According to HSE, Cs2Rb2KCuAs2 [#166] has a ρ of 3.911 g/cm3, a mean nearest-neighbour (NN) spacing of 3.130 Å, a unit cell dimension a of 6.090 Å, a unit-cell edge length c of 27.33 Å and an average distance from the As site to its first coordination shell of 2.359 Å.

At the GGA-PBEsol level, KCNO [Pbcm] shows a ρ of 2.110 g/cm3, a mean nearest-neighbour (NN) spacing of 1.622 Å, a unit cell dimension a of 6.018 Å, a b-axis lattice constant of 6.077 Å, a unit-cell edge length c of 6.980 Å and an average distance from the O site to its first coordination shell of 1.227 Å.

According to r²SCAN, Pb3CdSnTe5 [R3m] (R3m order with 21% unlike pairs) has a ρ of 7.520 g/cm3, a mean nearest-neighbour (NN) spacing of 3.182 Å, a unit cell dimension a of 4.536 Å and a unit-cell edge length c of 110.8 Å.

At the HSE level, Mg2HgZnSeTe3 [Pm] shows a ρ of 5.190 g/cm3 and a mean nearest-neighbour (NN) spacing of 2.640 Å.

According to r2SCAN+D3(BJ), Ti2SnPtTe8 [P2/m] has a ρ of 6.883 g/cm3, a mean nearest-neighbour (NN) spacing of 2.760 Å, a unit cell dimension a of 7.019 Å, a b-axis lattice constant of 3.889 Å, a unit-cell edge length c of 12.64 Å and a β (conventional cell) of 90.89 °.

At the r2SCAN+rVV10 level, AuZnBi [#63] shows a ρ of 11.76 g/cm3, a mean nearest-neighbour (NN) spacing of 2.780 Å, a unit cell dimension a of 3.350 Å, a unit-cell edge length c of 4.137 Å and an average distance from the Au site to its 12 nearest neighbors of 2.895 Å.

According to HSE, LaYTa2O8 [#82] has a ρ of 7.527 g/cm3, a mean nearest-neighbour (NN) spacing of 1.963 Å, a unit cell dimension a of 5.301 Å, a unit-cell edge length c of 11.27 Å and an average distance from the La site to its 8 nearest neighbors of 2.472 Å.

According to r²SCAN, InAl2As2Sb [#8] has a ρ of 4.571 g/cm3, a mean nearest-neighbour (NN) spacing of 2.520 Å, a unit cell dimension a of 13.95 Å, a b-axis lattice constant of 4.229 Å, a unit-cell edge length c of 5.985 Å and a β (conventional cell) of 115.0 °.

At the r2SCAN+rVV10 level, PbMgSe2 [#38] shows a ρ of 6.170 g/cm3, a mean nearest-neighbour (NN) spacing of 2.725 Å, a unit cell dimension a of 4.189 Å, a b-axis lattice constant of 4.056 Å, a unit-cell edge length c of 12.34 Å and an average distance from the Mg site to its 5 nearest neighbors of 2.846 Å.

At the r²SCAN level, Hf9Cd3CN2 [#164] shows a ρ of 12.43 g/cm3, a mean nearest-neighbour (NN) spacing of 2.410 Å, a unit cell dimension a of 6.301 Å, a unit-cell edge length c of 7.707 Å and an average distance from the Hf site to its 2 nearest neighbors of 2.227 Å.

At the r²SCAN level, Hf4MnRu [#59] shows a ρ of 13.26 g/cm3, a mean nearest-neighbour (NN) spacing of 2.665 Å, a unit cell dimension a of 3.247 Å, a b-axis lattice constant of 4.736 Å, a unit-cell edge length c of 14.18 Å and an average distance from the Hf site to its first coordination shell of 3.056 Å.

At the HSE level, ordered Mg0.4Hg0.6S0.8Se0.2 [#44] shows a ρ of 5.630 g/cm3, a mean nearest-neighbour (NN) spacing of 2.513 Å, a unit cell dimension a of 4.168 Å, a b-axis lattice constant of 4.173 Å, a unit-cell edge length c of 29.08 Å and an average distance from the Hg site to its 4 nearest neighbors of 2.582 Å.

According to GGA-PBEsol, CoRu [P-3m1] has a ρ of 10.99 g/cm3, a mean nearest-neighbour (NN) spacing of 2.386 Å, a unit cell dimension a of 4.090 Å, a unit-cell edge length c of 10.01 Å and an average distance from the Ru site to its 8 nearest neighbors of 2.539 Å.

At the GGA-PBEsol level, Na3Cl2Br [#164] shows a ρ of 2.619 g/cm3, a mean nearest-neighbour (NN) spacing of 2.837 Å, a unit cell dimension a of 4.034 Å, a unit-cell edge length c of 9.886 Å and an average distance from the Na site to its 6 nearest neighbors of 2.854 Å.

At the GGA-PBEsol level, Ag2Mn2TiSe6 [#162] shows a ρ of 6.367 g/cm3, a mean nearest-neighbour (NN) spacing of 2.581 Å, a unit cell dimension a of 6.293 Å, a unit-cell edge length c of 6.443 Å and an average distance from the Mn site to its 6 nearest neighbors of 2.553 Å.

At the HSE06+D3 level, C4F6 [#166] shows a ρ of 1.935 g/cm3, a mean nearest-neighbour (NN) spacing of 1.312 Å, a minimum first-shell coordination distance d_min of F of 1.342 Å and a longest F bond length in the first coordination shell of 1.342 Å.

According to r²SCAN, Cs2TiCl4IBr [I4mm] has a ρ of 3.616 g/cm3, a mean nearest-neighbour (NN) spacing of 2.728 Å, a unit cell dimension a of 7.709 Å, a unit-cell edge length c of 10.23 Å and an average distance from the Ti site to its 6 nearest neighbors of 2.453 Å.

According to GGA-PBEsol, Ir4Co5Ni [#187] has a ρ of 15.29 g/cm3, a mean nearest-neighbour (NN) spacing of 2.484 Å, a unit cell dimension a of 2.625 Å, a unit-cell edge length c of 20.41 Å and an average distance from the Ir site to its 12 nearest neighbors of 2.636 Å.

According to r2SCAN+D3(BJ), AgC2Se2O6F6 [#2] has a ρ of 3.333 g/cm3, a mean nearest-neighbour (NN) spacing of 1.526 Å, a unit cell dimension a of 5.046 Å, a b-axis lattice constant of 5.134 Å and a unit-cell edge length c of 11.16 Å.

At the GGA-PBEsol level, Heusler MnCo2Si [Fm-3m] (+0.8% biaxial strain in the (001) plane) shows a ρ of 7.711 g/cm3, a mean nearest-neighbour (NN) spacing of 2.413 Å, a minimum first-shell coordination distance d_min of Si of 2.413 Å, a longest Si bond length in the first coordination shell of 2.413 Å and an εzz (z normal to the (001) plane) of -0.900 %.

At the HSE06+D3 level, C8H14O6Te2 [P-1] shows a ρ of 2.659 g/cm3, a mean nearest-neighbour (NN) spacing of 1.173 Å, a unit cell dimension a of 6.735 Å, a b-axis lattice constant of 6.956 Å, a unit-cell edge length c of 7.145 Å and an average distance from the Te site to its first coordination shell of 1.891 Å.

At the HSE level, BaSrSnS4 [#107] shows a ρ of 4.163 g/cm3, a mean nearest-neighbour (NN) spacing of 2.635 Å, a unit cell dimension a of 4.985 Å, a unit-cell edge length c of 15.15 Å and an average distance from the Sn site to its 6 nearest neighbors of 2.501 Å.

According to GGA-PBEsol, LiFe2B2 [#139] has a ρ of 4.983 g/cm3, a mean nearest-neighbour (NN) spacing of 2.028 Å, a unit cell dimension a of 3.331 Å, a unit-cell edge length c of 8.424 Å and an average distance from the Li site to its 16 nearest neighbors of 2.598 Å.

According to r²SCAN, Ca2Zn6SiGe [Amm2] has a ρ of 5.213 g/cm3, a unit cell dimension a of 5.768 Å, a b-axis lattice constant of 5.823 Å, a unit-cell edge length c of 10.87 Å and an average distance from the Zn site to its first coordination shell of 2.535 Å.

At the r²SCAN level, Ce2GaAl4Si [#38] shows a ρ of 5.085 g/cm3, a mean nearest-neighbour (NN) spacing of 2.785 Å, a unit cell dimension a of 4.497 Å, a b-axis lattice constant of 6.311 Å, a unit-cell edge length c of 11.18 Å and an average distance from the Ce site to its 12 nearest neighbors of 3.149 Å.

According to GGA-PBEsol, Ti2ScN [P63/mmc] has a ρ of 4.389 g/cm3, a mean nearest-neighbour (NN) spacing of 2.318 Å, a unit cell dimension a of 3.019 Å, a unit-cell edge length c of 14.84 Å and an average distance from the Ti site to its 3 nearest neighbors of 2.084 Å.

At the r²SCAN level, TiPdSi [#189] shows a ρ of 6.842 g/cm3, a mean nearest-neighbour (NN) spacing of 2.507 Å, a unit cell dimension a of 6.410 Å, a unit-cell edge length c of 3.732 Å and a shortest Pd–X distance (X any atom) of 2.419 Å.

At the r²SCAN level, PtNi [#198] shows a ρ of 15.55 g/cm3, a mean nearest-neighbour (NN) spacing of 2.547 Å, a unit cell dimension a of 4.768 Å and an average distance from the Ni site to its 7 nearest neighbors of 2.552 Å.

At the GGA-PBEsol level, La2CoO4 [#64] (magnetic moments reversed on every other (001) plane) shows a ρ of 7.378 g/cm3 and a mean nearest-neighbour (NN) spacing of 2.136 Å.

At the r²SCAN level, TaMoCo6 [I4mm] shows a ρ of 11.39 g/cm3, a mean nearest-neighbour (NN) spacing of 2.490 Å, a unit cell dimension a of 3.581 Å, a unit-cell edge length c of 14.34 Å and an average distance from the Mo site to its 12 nearest neighbors of 2.510 Å.

At the r²SCAN level, Cd5PbS3Se3 [P3m1] shows a ρ of 5.314 g/cm3, a mean nearest-neighbour (NN) spacing of 2.605 Å, a unit cell dimension a of 4.288 Å, a unit-cell edge length c of 21.64 Å and an average distance from the Pb site to its 4 nearest neighbors of 2.870 Å.

At the r²SCAN level, Ga6InN2As5 [Cm] shows a ρ of 5.661 g/cm3, a mean nearest-neighbour (NN) spacing of 2.258 Å, a unit cell dimension a of 12.54 Å, a b-axis lattice constant of 3.836 Å, a unit-cell edge length c of 11.45 Å and a β (conventional cell) of 94.71 °.